Relaxed structures from a DFT study of C on Si's site next to interstitial C in SiC (P63mc)

They can include metastable forms and reference structures, such as a clean host or a free molecule. Learned potentials proposed many of the starting structures, and made any amorphous part.

A periodic cell (C202Si199, charge +1, net moment 1 μB), relaxed in DD-r2SCAN (15.1% exact exchange):
401
Lattice="15.3472 0 0 -7.6736 13.291 0 0 0 20.0951" pbc="T T T"
Si 6.141 0.002 0.003
Si 9.21 0.001 0.003
Si 1.535 2.658 -0.001
Si 4.606 2.66 0.003
Si 7.676 2.66 0.005
Si 10.745 2.659 0
Si -3.069 5.317 -0.002
Si 0 5.317 0
Si 3.07 5.317 0.003
Si 6.14 5.318 0.003
Si 9.21 5.318 0
Si -1.534 7.975 0
Si 1.534 7.975 0.002
Si 4.604 7.975 -0.001
Si -3.069 10.634 -0.002
Si 0.001 10.634 0.003
Si 3.069 10.633 -0.001
C 6.135 0 1.888
C 1.531 2.656 1.883
C 4.602 2.655 1.888
C 7.67 2.656 1.89
C 10.739 2.657 1.884
C 13.808 2.656 1.88
C -0.004 5.314 1.884
C 3.067 5.312 1.888
C 6.134 5.312 1.889
C 9.205 5.314 1.884
C 12.274 5.315 1.882
C -1.539 7.973 1.884
C 1.53 7.972 1.886
C 4.599 7.971 1.883
C 7.668 7.971 1.879
C 10.738 7.973 1.88
C -3.074 10.632 1.883
C -0.005 10.633 1.888
C 3.063 10.631 1.883
C 6.131 10.629 1.874
C 9.202 10.63 1.877
C -4.608 13.289 1.882
C 1.529 13.289 1.889
C 4.598 13.289 1.879
C 7.668 13.288 1.877
Si -0.006 1.769 2.505
Si 3.066 1.771 2.509
Si 6.135 1.77 2.519
Si 9.205 1.771 2.515
Si 12.273 1.769 2.508
Si -1.539 4.428 2.509
Si 1.53 4.428 2.511
Si 4.6 4.424 2.519
Si 7.67 4.428 2.515
Si 10.739 4.429 2.511
Si -3.074 7.086 2.509
Si -0.006 7.086 2.513
Si 3.064 7.085 2.513
Si 6.133 7.085 2.51
Si 9.203 7.086 2.508
Si -4.61 9.744 2.505
Si -1.539 9.744 2.511
Si 1.528 9.744 2.513
Si 4.596 9.742 2.507
Si 7.664 9.742 2.5
Si -6.145 12.402 2.502
Si -3.073 12.403 2.509
Si -0.008 12.405 2.519
Si 3.063 12.402 2.51
Si 6.129 12.4 2.5
C -0.009 1.766 4.395
C 3.063 1.768 4.402
C 6.131 1.768 4.415
C 9.201 1.769 4.407
C 12.269 1.767 4.399
C -1.542 4.425 4.401
C 1.526 4.425 4.402
C 4.596 4.416 4.417
C 7.667 4.426 4.407
C 10.736 4.427 4.402
C -3.078 7.085 4.401
C -0.01 7.083 4.405
C 3.058 7.079 4.405
C 6.126 7.079 4.401
C 9.199 7.084 4.399
C -4.615 9.743 4.395
C -1.544 9.742 4.402
C 1.521 9.742 4.405
C 4.588 9.738 4.397
C 7.655 9.737 4.387
C -6.15 12.399 4.392
C -3.077 12.402 4.402
C -0.017 12.405 4.417
C 3.055 12.399 4.401
C 6.12 12.394 4.387
Si 6.12 0.002 5.041
Si 4.596 2.642 5.041
Si 1.525 2.654 5.012
Si 7.668 2.655 5.028
Si 10.737 2.655 5.022
Si 13.803 2.653 5.016
Si -0.009 5.31 5.023
Si 3.06 5.307 5.026
Si 6.13 5.308 5.026
Si 9.202 5.313 5.022
Si 12.27 5.313 5.02
Si -1.545 7.97 5.023
Si 1.523 7.968 5.024
Si 4.591 7.966 5.02
Si 7.66 7.966 5.014
Si 10.734 7.97 5.016
Si -3.079 10.627 5.012
Si -0.013 10.63 5.026
Si 3.055 10.627 5.02
Si 6.12 10.622 5.009
Si 9.186 10.621 4.996
Si -4.613 13.286 5.004
Si 1.523 13.288 5.026
Si 4.59 13.284 5.014
Si 7.652 13.279 4.996
C 1.525 2.647 6.901
C 7.666 2.654 6.917
C 10.736 2.655 6.908
C 13.803 2.65 6.902
C -0.009 5.306 6.911
C 3.059 5.301 6.914
C 6.127 5.303 6.912
C 9.202 5.313 6.908
C 12.271 5.313 6.906
C -1.549 7.972 6.911
C 1.52 7.967 6.91
C 4.587 7.962 6.906
C 7.655 7.962 6.899
C 10.731 7.971 6.902
C -3.084 10.63 6.901
C -0.019 10.632 6.914
C 3.05 10.625 6.906
C 6.112 10.617 6.893
C 9.172 10.612 6.873
C -4.63 13.276 6.893
C 1.517 13.288 6.912
C 4.584 13.282 6.899
C 7.637 13.27 6.873
C 6.106 0.006 6.95
C 4.592 2.627 6.95
Si 1.494 0.861 7.463
Si 7.662 0.886 7.545
Si 10.73 0.883 7.533
Si 13.788 0.877 7.519
Si -0.007 3.529 7.53
Si 3.062 3.53 7.544
Si 6.133 3.534 7.545
Si 9.206 3.543 7.537
Si 12.272 3.541 7.533
Si -1.543 6.198 7.535
Si 1.525 6.193 7.536
Si 4.593 6.192 7.537
Si 7.664 6.193 7.533
Si 10.737 6.2 7.533
Si 6.12 8.848 7.528
Si 9.188 8.845 7.519
Si -3.086 8.862 7.53
Si -0.013 8.857 7.536
Si 3.055 8.853 7.535
Si -4.647 11.496 7.463
Si -1.552 11.52 7.544
Si 1.52 11.515 7.537
Si 4.583 11.51 7.528
Si 7.64 11.5 7.51
Si 4.547 0.853 7.597
C 1.496 0.739 9.344
C -4.751 11.559 9.344
C 7.681 0.899 9.438
C 10.736 0.888 9.425
C 13.783 0.878 9.41
C 0.025 3.496 9.425
C 3.082 3.514 9.439
C 6.153 3.544 9.438
C 12.285 3.545 9.424
C 9.218 3.55 9.429
C -1.535 6.203 9.426
C 1.532 6.191 9.428
C 4.597 6.189 9.429
C 7.671 6.196 9.425
C 10.747 6.209 9.424
C 6.12 8.845 9.42
C 9.186 8.84 9.41
C -3.099 8.907 9.425
C -0.012 8.864 9.428
C 3.056 8.854 9.426
C -1.555 11.546 9.439
C 1.52 11.52 9.429
C 4.581 11.511 9.42
C 7.622 11.49 9.404
C 4.58 0.873 9.634
C -5.173 12.963 9.722
Si 1.566 2.587 10.043
Si 13.814 2.645 10.043
Si 10.751 2.66 10.048
Si -3.068 5.318 10.046
Si 0.005 5.297 10.045
Si 9.214 5.323 10.048
Si -1.549 7.989 10.045
Si 1.525 7.969 10.048
Si 4.591 7.965 10.047
Si 7.659 7.965 10.042
Si 10.732 7.983 10.043
Si 3.054 10.626 10.047
Si 6.105 10.614 10.038
Si 9.14 10.596 10.024
Si -3.116 10.697 10.043
Si 4.588 13.283 10.042
Si 7.607 13.251 10.024
Si 9.217 -0.001 10.054
Si 4.637 2.721 10.115
Si 7.694 2.67 10.06
Si 3.065 5.308 10.053
Si 6.142 5.325 10.054
Si -0.01 10.634 10.053
Si -1.464 13.289 10.115
C 3.529 0.265 10.463
C 0.023 0.007 11.901
C 9.236 0.005 11.937
C 12.295 0.001 11.927
C 3.255 0.108 11.895
C 1.568 2.637 11.93
C -1.52 2.657 11.926
C 7.699 2.673 11.941
C 10.759 2.664 11.931
C -3.062 5.321 11.93
C 0.007 5.311 11.927
C 3.078 5.319 11.936
C 6.157 5.338 11.937
C 9.221 5.328 11.931
C -4.598 7.989 11.926
C -1.536 7.984 11.927
C 1.535 7.975 11.93
C 4.606 7.977 11.931
C 7.682 7.99 11.927
C -6.122 10.65 11.901
C 0.006 10.64 11.936
C 3.072 10.633 11.931
C 6.141 10.634 11.923
C -3.071 10.673 11.93
C 6.208 0.014 11.974
C 4.651 2.712 11.974
Si -6.088 12.434 12.478
Si 0.015 1.772 12.554
Si 6.181 1.797 12.591
Si 9.232 1.779 12.568
Si 12.292 1.773 12.559
Si 3.133 1.86 12.613
Si -1.529 4.43 12.558
Si 1.544 4.431 12.558
Si 7.691 4.448 12.568
Si 10.754 4.437 12.561
Si 4.629 4.475 12.586
Si -3.067 7.094 12.558
Si 0.002 7.09 12.557
Si 3.071 7.094 12.563
Si 6.149 7.107 12.563
Si 9.216 7.101 12.559
Si 1.54 9.746 12.563
Si 4.607 9.749 12.56
Si -4.597 9.76 12.554
Si -1.53 9.755 12.558
Si 7.681 9.763 12.553
Si -2.962 12.416 12.613
Si 0.051 12.405 12.586
Si 3.091 12.405 12.563
Si 6.156 12.404 12.553
C 0.014 1.779 14.441
C 12.289 1.775 14.448
C -1.527 4.433 14.447
C 1.544 4.433 14.447
C -3.064 7.094 14.447
C 0.004 7.091 14.446
C 9.217 7.098 14.448
C -4.592 9.756 14.441
C -1.528 9.754 14.447
C 4.613 9.752 14.448
C 7.688 9.761 14.44
C -6.098 12.429 14.394
C 6.158 12.411 14.44
C 3.091 1.79 14.471
C 6.158 1.783 14.47
C 9.222 1.777 14.456
C 4.618 4.449 14.467
C 7.684 4.44 14.456
C 10.751 4.435 14.45
C 3.075 7.094 14.451
C 6.149 7.101 14.451
C 1.542 9.749 14.451
C -3.043 12.415 14.471
C 0.022 12.408 14.467
C 3.085 12.408 14.451
Si 0.023 0.006 15.05
Si 3.089 0.012 15.075
Si 6.167 0.011 15.093
Si 9.229 0.005 15.082
Si 12.293 0.004 15.069
Si -1.525 2.662 15.069
Si 1.54 2.668 15.079
Si 4.628 2.678 15.093
Si 7.693 2.67 15.084
Si 10.756 2.664 15.074
Si -3.062 5.321 15.071
Si 0.005 5.32 15.07
Si 3.076 5.326 15.079
Si 6.153 5.332 15.082
Si 9.219 5.325 15.074
Si -4.596 7.982 15.069
Si -1.529 7.978 15.07
Si 1.539 7.978 15.073
Si 4.611 7.981 15.073
Si 7.684 7.987 15.069
Si -3.058 10.633 15.079
Si 0.011 10.634 15.079
Si 3.078 10.636 15.073
Si 6.149 10.639 15.066
Si -6.122 10.65 15.05
C 0.014 0.002 16.938
C -6.13 10.645 16.938
C 6.145 10.637 16.949
C 3.079 0.006 16.953
C 6.151 0.006 16.967
C 9.219 0.004 16.962
C 12.287 0.002 16.951
C -1.526 2.661 16.951
C 1.542 2.663 16.957
C 4.615 2.666 16.967
C 7.684 2.665 16.963
C 10.752 2.662 16.956
C -3.063 5.32 16.953
C 0.006 5.319 16.954
C 3.073 5.321 16.959
C 6.147 5.324 16.962
C 9.216 5.322 16.956
C -4.598 7.981 16.951
C -1.53 7.978 16.954
C 1.538 7.977 16.956
C 4.608 7.978 16.955
C 7.68 7.982 16.951
C -3.062 10.637 16.957
C 0.006 10.635 16.959
C 3.074 10.635 16.955
Si 1.541 0.889 17.582
Si 4.613 0.892 17.59
Si 7.685 0.892 17.593
Si 10.753 0.89 17.586
Si 13.822 0.887 17.576
Si 0.005 3.548 17.585
Si 12.285 3.548 17.583
Si 3.075 3.55 17.59
Si 6.15 3.552 17.593
Si 9.218 3.55 17.589
Si -1.53 6.206 17.583
Si 1.538 6.206 17.587
Si 4.609 6.207 17.588
Si 7.681 6.209 17.586
Si 10.749 6.208 17.583
Si -3.064 8.863 17.585
Si 0.004 8.862 17.587
Si 3.073 8.863 17.585
Si 6.143 8.865 17.581
Si 9.214 8.869 17.576
Si -4.598 11.524 17.582
Si -1.527 11.521 17.59
Si 1.541 11.521 17.588
Si 4.609 11.521 17.581
Si 7.68 11.523 17.574
C 1.536 0.887 19.47
C 4.606 0.888 19.477
C 7.676 0.888 19.48
C 10.745 0.887 19.475
C 13.815 0.886 19.466
C 0.002 3.545 19.473
C 3.071 3.545 19.477
C 6.142 3.546 19.48
C 9.211 3.546 19.477
C 12.28 3.545 19.472
C -1.533 6.204 19.473
C 1.536 6.203 19.476
C 4.605 6.203 19.476
C 7.675 6.204 19.475
C 10.745 6.204 19.472
C -3.068 8.862 19.473
C 0.001 8.862 19.476
C 3.069 8.861 19.474
C 6.139 8.861 19.47
C 9.209 8.864 19.466
C -4.603 11.521 19.47
C -1.533 11.521 19.477
C 1.535 11.52 19.476
C 4.604 11.519 19.47
C 7.674 11.52 19.465
Si 0 -0.001 20.088
Si 3.07 0.001 20.093
Si 12.278 0 20.09
Si -1.534 2.658 20.091
Si -4.604 7.976 20.091
Si 7.674 7.976 20.09
Si -6.14 10.634 20.088
Si 6.138 10.633 20.087

A periodic cell (C202Si199), relaxed in DD-r2SCAN (15.1% exact exchange):
401
Lattice="15.3472 0 0 -7.6736 13.291 0 0 0 20.0951" pbc="T T T"
Si 0 -0.001 -0.001
Si 6.138 -0.001 -0.001
Si 9.208 0 0
Si 12.277 0 0
Si 10.743 2.657 -0.002
Si -3.069 5.314 0
Si 9.208 5.314 0
Si -1.535 7.973 0.003
Si 1.534 7.975 -0.002
Si 4.604 7.975 -0.002
Si 7.673 7.973 0.003
Si 10.743 7.971 0.006
Si -3.07 10.63 0.004
Si -0.001 10.632 0.003
Si 3.069 10.633 0.002
Si 6.139 10.632 0.003
Si 9.208 10.63 0.004
Si -4.604 13.289 -0.001
C 0.001 0.004 1.883
C 3.069 0.003 1.883
C 6.138 0.004 1.883
C 9.208 0.004 1.884
C 12.278 0.004 1.884
C -1.535 2.663 1.88
C 1.535 2.665 1.877
C 4.604 2.665 1.877
C 7.673 2.663 1.88
C 10.743 2.662 1.882
C -3.07 5.32 1.884
C -0.002 5.323 1.878
C 3.069 5.325 1.873
C 6.14 5.323 1.878
C 9.208 5.32 1.884
C -4.604 7.978 1.89
C -1.536 7.98 1.888
C 1.534 7.981 1.882
C 4.605 7.981 1.882
C 7.674 7.98 1.888
C -6.138 10.635 1.888
C -3.071 10.635 1.888
C -0.002 10.637 1.888
C 3.069 10.638 1.886
C 6.141 10.637 1.888
Si 0 1.778 2.506
Si 3.069 1.777 2.504
Si 6.138 1.778 2.506
Si 9.208 1.777 2.511
Si 12.278 1.777 2.511
Si -1.534 4.436 2.509
Si 1.535 4.441 2.5
Si 4.603 4.441 2.5
Si 7.673 4.436 2.509
Si 10.743 4.435 2.512
Si -3.07 7.093 2.516
Si -0.001 7.096 2.511
Si 3.069 7.098 2.507
Si 6.139 7.096 2.511
Si 9.208 7.093 2.516
Si -4.604 9.751 2.521
Si -1.538 9.753 2.52
Si 1.533 9.754 2.514
Si 4.605 9.754 2.514
Si 7.677 9.753 2.52
Si -6.139 12.408 2.513
Si -3.07 12.408 2.513
Si -0.001 12.41 2.513
Si 3.069 12.411 2.514
Si 6.139 12.41 2.513
C 0.001 1.783 4.394
C 3.069 1.783 4.392
C 6.137 1.783 4.394
C 9.207 1.781 4.401
C 12.278 1.781 4.401
C -1.534 4.44 4.399
C 7.672 4.44 4.399
C 10.743 4.438 4.402
C 1.535 4.453 4.385
C 4.603 4.453 4.385
C -3.07 7.096 4.406
C -0.002 7.104 4.4
C 3.069 7.108 4.396
C 6.14 7.104 4.4
C 9.209 7.096 4.406
C -4.604 9.755 4.414
C -1.543 9.76 4.415
C 1.532 9.761 4.405
C 4.606 9.761 4.405
C 7.681 9.76 4.415
C -6.138 12.412 4.403
C -3.07 12.412 4.403
C -0.001 12.415 4.402
C 3.069 12.417 4.406
C 6.139 12.415 4.402
Si 0.001 0.011 5.017
Si 3.069 0.006 5.015
Si 6.137 0.011 5.017
Si 9.206 0.011 5.026
Si 12.28 0.011 5.026
Si -1.533 2.668 5.018
Si 1.536 2.683 4.997
Si 4.603 2.683 4.997
Si 7.672 2.668 5.018
Si 10.743 2.666 5.022
Si -3.069 5.324 5.024
Si 0 5.332 5.015
Si 3.069 5.338 5.01
Si 6.138 5.332 5.015
Si 9.208 5.324 5.024
Si -4.604 7.981 5.031
Si -1.537 7.986 5.027
Si 1.533 7.99 5.022
Si 4.605 7.99 5.022
Si 7.676 7.986 5.027
Si -6.129 10.647 5.046
Si -3.08 10.647 5.046
Si -0.005 10.646 5.029
Si 3.069 10.646 5.026
Si 6.143 10.646 5.029
C 0.007 0.016 6.9
C 3.069 0.023 6.898
C 6.131 0.016 6.9
C 9.203 0.014 6.912
C 12.283 0.014 6.912
C -1.532 2.67 6.902
C 1.535 2.703 6.867
C 4.603 2.703 6.867
C 7.67 2.67 6.902
C 10.743 2.666 6.906
C -3.069 5.323 6.908
C -0.001 5.338 6.899
C 3.069 5.35 6.892
C 6.139 5.338 6.899
C 9.208 5.323 6.908
C -4.604 7.981 6.917
C -1.539 7.989 6.911
C 1.532 7.996 6.906
C 4.606 7.996 6.906
C 7.677 7.989 6.911
C -6.12 10.654 6.945
C -3.089 10.654 6.945
C -0.009 10.651 6.914
C 3.069 10.65 6.91
C 6.147 10.651 6.914
Si 1.541 0.938 7.472
Si 4.598 0.938 7.472
Si 7.66 0.899 7.535
Si 10.743 0.895 7.537
Si 13.826 0.899 7.535
Si 9.206 3.55 7.534
Si 12.279 3.55 7.534
Si -0.001 3.568 7.52
Si 3.069 3.583 7.51
Si 6.139 3.568 7.52
Si -1.537 6.215 7.535
Si 1.532 6.226 7.529
Si 4.606 6.226 7.529
Si 7.675 6.215 7.535
Si 10.743 6.206 7.539
Si -3.073 8.869 7.55
Si -0.005 8.877 7.539
Si 3.069 8.878 7.536
Si 6.144 8.877 7.539
Si 9.212 8.869 7.55
Si -1.548 11.534 7.548
Si 1.53 11.533 7.538
Si 4.609 11.533 7.538
Si 7.686 11.534 7.548
Si -4.604 11.57 7.622
C 1.65 1.004 9.339
C 4.488 1.004 9.339
C 7.614 0.888 9.426
C 10.743 0.886 9.427
C 13.872 0.888 9.426
C 9.203 3.537 9.425
C 12.282 3.537 9.425
C -0.005 3.574 9.41
C 3.069 3.61 9.403
C 6.144 3.574 9.41
C -1.536 6.204 9.425
C 1.53 6.229 9.42
C 4.609 6.229 9.42
C 7.674 6.204 9.425
C 10.743 6.189 9.429
C -3.068 8.836 9.438
C 9.206 8.836 9.438
C -0.008 8.875 9.429
C 3.069 8.877 9.426
C 6.147 8.875 9.429
C -1.565 11.526 9.438
C 1.526 11.528 9.428
C 4.612 11.528 9.428
C 7.703 11.526 9.438
C -4.604 11.48 9.609
C 3.069 0.622 9.737
Si 0.105 0.011 10.043
Si 6.033 0.011 10.043
Si 9.183 0.007 10.045
Si 12.302 0.007 10.045
Si -1.519 2.662 10.042
Si 1.541 2.729 10.022
Si 4.597 2.729 10.022
Si 7.657 2.662 10.042
Si 10.743 2.656 10.046
Si -3.066 5.309 10.047
Si 0 5.332 10.042
Si 6.138 5.332 10.042
Si 9.205 5.309 10.047
Si 3.069 5.356 10.038
Si 1.531 7.993 10.047
Si 4.607 7.993 10.047
Si 3.069 10.647 10.047
Si -1.531 7.966 10.053
Si 7.669 7.966 10.053
Si 10.743 7.956 10.058
Si -3.049 10.582 10.097
Si -0.012 10.647 10.053
Si 6.15 10.647 10.053
Si 9.187 10.582 10.097
C -4.604 12.727 10.489
C -1.525 2.648 11.926
C 1.544 2.635 11.903
C 4.594 2.635 11.903
C 7.664 2.648 11.926
C 10.743 2.65 11.93
C 0.009 5.302 11.928
C 3.069 5.316 11.923
C 6.129 5.302 11.928
C 9.204 5.302 11.932
C 12.281 5.302 11.932
C 10.743 7.95 11.941
C -1.525 7.95 11.938
C 1.536 7.973 11.932
C 4.603 7.973 11.932
C 7.663 7.95 11.938
C -0.002 10.625 11.936
C 3.069 10.634 11.931
C 6.141 10.625 11.936
C -7.643 13.276 11.93
C -1.566 13.276 11.93
C 1.526 13.289 11.928
C 4.612 13.289 11.928
C -3.047 10.576 11.971
C 9.186 10.576 11.97
C -4.604 13.085 11.965
Si 3.069 1.687 12.481
Si 0.011 1.757 12.55
Si 6.127 1.757 12.55
Si 9.203 1.768 12.556
Si 12.282 1.768 12.556
Si -1.528 4.418 12.557
Si 1.546 4.411 12.55
Si 4.593 4.411 12.55
Si 7.666 4.418 12.557
Si 10.743 4.42 12.559
Si -3.065 7.07 12.565
Si 0.009 7.072 12.562
Si 3.069 7.085 12.559
Si 6.129 7.072 12.562
Si 9.203 7.07 12.565
Si -4.604 9.712 12.583
Si -1.518 9.712 12.58
Si 1.536 9.745 12.561
Si 4.602 9.745 12.561
Si 7.657 9.712 12.58
Si -6.167 12.331 12.613
Si -3.042 12.331 12.613
Si -0.01 12.4 12.553
Si 3.069 12.405 12.555
Si 6.148 12.4 12.553
C 3.069 1.723 14.402
C 0.002 1.756 14.443
C 6.137 1.756 14.443
C 9.207 1.765 14.447
C 12.279 1.765 14.447
C -1.532 4.419 14.448
C 1.54 4.41 14.44
C 4.599 4.41 14.44
C 7.67 4.419 14.448
C 10.743 4.421 14.45
C 3.069 7.079 14.449
C -0.001 12.396 14.447
C 3.069 12.401 14.446
C 6.14 12.396 14.447
C -3.067 7.075 14.455
C 0.006 7.073 14.452
C 6.133 7.073 14.452
C 9.205 7.076 14.455
C -4.604 9.728 14.47
C -1.525 9.725 14.466
C 1.537 9.74 14.451
C 4.602 9.74 14.451
C 7.664 9.725 14.466
C -6.152 12.373 14.485
C -3.056 12.374 14.485
Si 1.543 2.632 15.049
Si 4.595 2.632 15.049
Si 7.669 2.647 15.067
Si 10.743 2.65 15.069
Si 13.816 2.647 15.067
Si 0.006 5.3 15.067
Si 3.069 5.303 15.064
Si 6.133 5.3 15.067
Si 9.206 5.304 15.072
Si 12.28 5.304 15.072
Si -1.529 7.956 15.079
Si 1.537 7.966 15.071
Si 4.602 7.966 15.071
Si 7.667 7.956 15.079
Si 10.743 7.957 15.08
Si -3.063 10.606 15.092
Si 0.003 10.624 15.075
Si 3.069 10.628 15.071
Si 6.135 10.624 15.075
Si 9.202 10.606 15.092
Si -4.604 13.262 15.074
Si -1.531 13.278 15.081
Si 1.534 13.284 15.068
Si 4.605 13.284 15.068
Si 7.669 13.278 15.081
C 1.54 2.645 16.94
C 4.599 2.645 16.94
C 3.069 5.309 16.949
C 7.672 2.65 16.952
C 13.814 2.65 16.952
C 10.743 2.651 16.953
C 0.003 5.307 16.951
C 6.136 5.307 16.951
C 9.207 5.307 16.956
C 12.279 5.307 16.956
C -1.533 7.963 16.961
C 1.535 7.97 16.955
C 4.603 7.97 16.955
C 7.671 7.963 16.961
C 10.743 7.962 16.963
C -3.068 10.618 16.97
C 0.001 10.627 16.959
C 3.069 10.629 16.956
C 6.137 10.627 16.959
C 9.206 10.618 16.97
C -4.604 13.278 16.958
C -1.532 13.284 16.962
C 1.534 13.285 16.954
C 4.604 13.285 16.954
C 7.671 13.284 16.962
Si 1.536 0.877 17.582
Si 4.603 0.877 17.582
Si 7.674 0.88 17.585
Si 10.743 0.88 17.582
Si 13.811 0.88 17.585
Si 0.004 3.535 17.575
Si 3.069 3.536 17.574
Si 6.134 3.535 17.575
Si 9.207 3.537 17.582
Si 12.279 3.537 17.582
Si -1.533 6.193 17.584
Si 1.535 6.197 17.579
Si 4.603 6.197 17.579
Si 7.671 6.193 17.584
Si 10.743 6.192 17.587
Si -3.069 8.848 17.593
Si 9.207 8.848 17.593
Si 0 8.855 17.586
Si 3.069 8.857 17.583
Si 6.138 8.855 17.586
Si -4.604 11.507 17.591
Si -1.534 11.511 17.59
Si 1.535 11.515 17.586
Si 4.604 11.515 17.586
Si 7.672 11.511 17.59
C 1.535 0.884 19.472
C 4.603 0.884 19.472
C 7.674 0.885 19.475
C 10.743 0.884 19.473
C 13.812 0.885 19.475
C 0.001 3.542 19.467
C 3.069 3.543 19.465
C 6.137 3.542 19.467
C 9.208 3.542 19.472
C 12.278 3.542 19.472
C -1.535 6.2 19.474
C 1.534 6.203 19.469
C 4.604 6.203 19.469
C 7.673 6.2 19.474
C 10.743 6.199 19.477
C -3.07 8.856 19.481
C -0.001 8.86 19.476
C 3.069 8.861 19.474
C 6.139 8.86 19.476
C 9.208 8.856 19.481
C -4.604 11.515 19.479
C -1.535 11.517 19.478
C 1.534 11.518 19.476
C 4.604 11.518 19.476
C 7.674 11.517 19.478
Si -1.534 2.658 20.091
Si 1.535 2.658 20.089
Si 4.603 2.658 20.089
Si 7.672 2.658 20.091
Si 0 5.316 20.09
Si 3.069 5.317 20.086
Si 6.138 5.316 20.09
